Q: What does HSE06 on r2SCAN geometries give for the recoil ejection of Cl from the surface of (100) face of silicon, 2×1 reconstructed and covered with one hydrogen per dimer atom, after gaining 3.4 HCl units per square nanometer (primary knock-on atom Cl in the topmost position, 1 Cl–Si bond to the slab, directed along the normal toward vacuum, 1.18 nm² cell, 0 K) (remark: the same calculation in r2SCAN missed its lab check on differences between elements' cohesive energies)?
A: The unrelaxed removal energy of neutral Cl (all atoms fixed) is 4.46 eV.

Task: estimate the r2SCAN meta-GGA result for the recoil ejection of O from the surface of rearranged form of α-cristobalite SiO2(101) with NH2 (kick along the outward normal to the O atom, which has 2 O-Si bonds to the surface and lies 2.29 Å below the highest atom, 1.63 nm² cell at 0 K) (remark: not checked against measurements).
Answer: unrelaxed removal energy of neutral O (all atoms fixed) 9.48 eV

Q: What does PBEsol on r2SCAN geometries give for the recoil ejection of OH from the surface of hydroxylated α-Al2O3(0001), with 15.3 bridging OH per nm² (OH recoiling as a unit along the outward normal, bound to the surface by 2 O–Al bonds, its O initially 0.86 Å below the uppermost atom, 1.37 nm² supercell at 0 K) (remark: not checked against measurements)?
A: The energy required to fully detach neutral OH without re-optimisation of either fragment is 6.91 eV.

Task: estimate the PBEsol on r2SCAN geometries result for the recoil ejection of N from the surface of rearranged form of bare β-Si3N4(0001) (PKA: N with 3 N–Si bonds to the surface, depth from topmost atom: 0.46 Å, direction: outward normal, cell: 1.50 nm², temperature: 0 K) (remark: not checked against measurements).
Answer: unrelaxed removal energy of neutral N (all atoms fixed) 9.78 eV

Q: What does RPBE on r2SCAN geometries give for the recoil ejection of H from the surface of H-terminated Si<sub>0.5</sub>Ge<sub>0.5</sub>(100)-(2×1) (one H per dimer atom) (primary knock-on atom H in the topmost position, 1 H–Ge bond to the slab, directed along the normal toward vacuum, 1.22 nm² cell, 0 K) (remark: not checked against measurements)?
A: The unrelaxed removal energy of neutral H (all atoms fixed) is 2.96 eV.

Task: estimate the PBEsol on r2SCAN geometries result for the recoil ejection of F from the surface of initially bare TiN(100), then modified (added F: 1.4 per nm²) (kick along the outward normal to the F atom, which has 1 F-Ti bond to the surface and is outermost, 0.71 nm² cell at 0 K) (remark: not checked against measurements).
Answer: unrelaxed removal energy of neutral F (all atoms fixed) 6.26 eV

Q: What does r2SCAN+rVV10 on r2SCAN geometries give for the recoil ejection of S from the surface of monolayer of MoS2 (kick 25° from the outward normal at a random open azimuth to the S atom, which has 3 S-Mo bonds to the surface and is outermost, 1.40 nm² cell at 0 K) (remark: not checked against measurements)?
A: The unrelaxed removal energy of neutral S (all atoms fixed) is 6.25 eV.

Q: What does PBEsol on r2SCAN geometries give for the recoil ejection of F from the surface of fluorinated MgO(111), with 13.1 bridging F per nm² (momentum imparted along the outward normal to the topmost atom, F, held to the surface by 3 F-Mg bonds, 0.91 nm² surface cell at 0 K) (remark: not checked against measurements)?
A: The unrelaxed removal energy of neutral F (all atoms fixed) is 8.05 eV.

Task: estimate the r2SCAN+rVV10 on r2SCAN geometries result for the recoil ejection of CuF from the surface of clean Cu(111) + 9.1 F/nm² (kick along the outward normal to the group CuF as a whole with ligands that it shared with its neighbours, which has 9 Cu-Cu, 1 Cu-F and 2 F-Cu bonds to the surface and whose Cu lies 1.33 Å below the highest atom, 0.66 nm² cell at 0 K) (remark: the same calculation in r2SCAN missed its lab check on differences between elements' cohesive energies).
Answer: energy required to fully detach neutral CuF without re-optimisation of either fragment 5.26 eV

Task: estimate the RPBE on r2SCAN geometries result for the recoil ejection of F from the surface of fluorinated monoclinic HfO2(001), with 7.6 bridging F per nm² (momentum imparted along the outward normal to the topmost atom, F, held to the surface by 2 F-Hf bonds, 1.06 nm² surface cell at 0 K) (remark: not checked against measurements).
Answer: unrelaxed removal energy of neutral F (all atoms fixed) 6.78 eV

Task: estimate the RPBE on r2SCAN geometries result for the recoil ejection of W from the surface of initially bare W(110), then modified (added H: 14.2 per nm²) (kick along the outward normal to the W atom, which has 10 W-W and 3 W-H bonds to the surface and lies 1.10 Å below the highest atom, 0.85 nm² cell at 0 K) (remark: the same calculation in r2SCAN missed its lab check on differences between elements' cohesive energies; the free atom's calculated spin isn't the real one's).
Answer: unrelaxed removal energy of neutral W (all atoms fixed) 9.33 eV